crystal & system & theory & remark & result \\
\hline
amorphous HfOF2 & reaction Hf(CH3)* + F* + CH4(g) → Hf(CH3)2* + HF(g) at a top Hf atom (originally bonded to 6 F), 1.39 nm² cell & r2SCAN+rVV10 & not checked against measurements; one site of one small amorphous model & energy change on ligand uptake 2.56 eV \\
P21/c Hf0.5Zr0.5O2 & clamped to the polar phase's (001) plane at 0% biaxial strain, in its own lowest orientation, one quasi-random Hf16Zr16O64 cell & HSE06 on r2SCAN+rVV10 geometries & not checked against measurements & HOMO energy relative to the polar Pca2_1 film, anion-aligned -0.06 eV; conduction band minimum relative to that of the polar Pca21 film (aligned at the anions) -0.31 eV \\
germanium & (Va_Ge–F_i) defect complex, net spin 2 μB at charge -1 and 1 μB at charge -2 & DD-r2SCAN & the spin is unsure; the carrier changes its orbital on the way; one vibration describes it poorly; from an extrapolated curve; such barriers missed their lab check, and real ones can be far lower & classical electron capture barrier at charge -1 from the configuration coordinate diagram 0.00 eV \\
elemental silicon & (Sb_Si–Zn_Si) defect complex, charge -1, atom: Si with 1 Zn at 2.32 Å and 3 Si at 2.33 to 2.34 Å, 2.3 Å from the defect & PBEsol ΔSCF on r2SCAN geometries & such values missed their lab check; one k-point can split like atoms by about 0.3 eV; the frozen core may make Si's shifts 10 to 20% too large & change in silicon 2p binding energy from its perfect-crystal value -0.91 eV \\
gas-phase reaction TaEt5 + H2S → TaEt4(SH) + C2H6 & - & ωB97M(2)//PBE0-D3(BJ) & not checked against measurements; the barrier from the reactants' complex may be much higher & enthalpy of activation, ΔH‡, at T = 298 K for a single step, with separated reactants as the zero of enthalpy 21.9 kJ/mol \\
TS geometry for migration of atomic nitrogen into the RuAl(100) surface terminated by Al & the most weakly bound atom of an adsorbed layer of 9.8 N atoms/nm² (7 per cell), with the others left on the surface, between its most stable site up to 2.15 Å deep and that 2.15 to 4.3 Å deep & rev-vdW-DF2 & the saddle leads to a state with another adatom moved & vertical offset of N above the highest atoms of the clean substrate -1.26 Å; shortest N–Ru distance 1.82 Å; shortest N–Al distance 2.00 Å; r(N···N) to the closest other N in the layer 2.66 Å; Bader net atomic charge Q(N) -1.41 e \\
asymmetric 21.8° grain boundary (1 -5 3)/(1 -17 5) (Σ21) in CsCl-type IrAl & - & DFT-PBEsol & not checked against measurements & grain boundary energy 1.6 J m-2 \\
amorphous Ga2O3 & O atom (bonded to 3 Ga; 3.33 Å from the defect) at an O vacancy holding one H (charge -1; as H on metal; the missing O was bonded to 3 Ga; nearest metals Ga at 1.8 Å, Ga at 1.9 Å, Ga at 2.4 Å, Ga at 3.3 Å and Ga at 3.6 Å) & DFT-r2SCAN & not checked against measurements; a learned potential made the glass; metals trap two of the electrons, and in HSE06 such forms are almost never as stable as charge +1; without the cell's charged background, about 0.2 eV higher per unit of positive charge; with the core hole its sign may differ & O 1s binding energy shift in the initial-state approximation, relative to the O mean in the pristine film -0.19 eV; initial-state chemical shift of the O 1s XPS binding energy from the same atom's defect-free value -0.01 eV \\
P21/c monoclinic HfO2 with 6.25% Y and 3.12% Ti cation-site substitution and 1.56% compensating O-site vacancies & stress-free, one quasi-random Hf29Y2TiO63 cell & DFT-PBEsol & not checked against measurements & orientationally averaged ε∞ 4.93 \\
the aqueous reaction HF + Hf(OH)3(OAl(OH)2(H2O)) → Al(OH)3(H2O) + HfF(OH)3 & undissociated molecules at 1 mol/L in pure water, no explicit solvent & LC-ωPBE-D3(BJ)/SMD//B3LYP-D4 & checked against only a few measurements; the continuum hydrates HF too weakly & G(products) − G(reactants) at 25 °C -43.0 kJ/mol \\
the reactant complex of the gas-phase ligand exchange Ir(acac)(cod) + AlH3 → IrH(cod) + AlH2(acac) & singlet; acac: acetylacetonate, cod: 1,5-cyclooctadiene & PBE0-D3(BJ)//ωB97X-D3(BJ) & not checked against measurements & enthalpy relative to the separated reactants at 298 K -76.5 kJ/mol \\
beta-trisilicon tetranitride & Ir_Si center & DFT-r2SCAN & - & Bader charge of the Ir atom in charge state +2 1.57 e; Bader charge of the Ir atom in charge state +1 1.46 e; Bader charge of the Ir atom in charge state 0 1.26 e; Bader charge of the Ir atom in charge state -3 -0.45 e; Bader charge of the Ir atom in charge state -4 -0.72 e; Bader charge of the Ir atom in charge state -5 -0.80 e \\